Computed values

formula	symmetry	system	functional	remark	ballistic conductance per width (Fermi level shifted by -0.2 eV) [G₀/nm]	ballistic conductance per width (Fermi level shifted by -0.1 eV) [G₀/nm]	ballistic conductance per width (Fermi level shifted by +0.1 eV) [G₀/nm]	ballistic conductance per width (Fermi level shifted by +0.2 eV) [G₀/nm]
AlOs	No. 221	unsupported (110) film with a thickness of 2.97 nm, made, 14 atomic layers, 300 K, current along [001]	DFT (r2SCAN)	not checked against measurements	45.4	44.4	43.7	40.0
PdSi	No. 62	unsupported (100) film with a thickness of 0.84 nm, made, 12 atomic layers, both faces Si-terminated and cut 0.97 Å above the next Pd layer, 300 K, current along [010]	PBEsol + non-self-consistent spin-orbit coupling on rescaled r2SCAN geometries	not checked against measurements	6.08	5.51	5.51	4.93